Computed values

formula & symmetry & functional & surface energy [J/m²] \\
\hline
ordered Mg$_{0.75}$Cd$_{0.25}$O(100) surface & #31 & r2SCAN+rVV10 & 1.52 \\
AgMg$_2$InTe$_4$(211) surface & #121 & r2SCAN+rVV10 & 0.53 \\